Within r²SCAN+rVV10, a C atom (in C12H14O3Y; bonded to H, O and 2 C) of the adsorbed product of the step O-Y(MeCp)2* + O3 → O-Y(MeCp)(MeCpO3)* (earlier: Y(MeCp)3 binds at O-H and loses MeCp as MeCpH) on (101) surface of α-cristobalite SiO2 with a single-silanol density of 4.9 nm⁻² (coverage 0.61 per nm²) (remark: the product may have lower forms) is found to have a d(C–H) of 1.09 angstrom, a d(C–O) of 1.47 angstrom, a min. C-C bond distance of 1.50 angstrom, a d_max(C–C) of 1.57 angstrom and a vertical distance above the highest heavy atom of the adsorbate-free surface of 1.6 angstrom.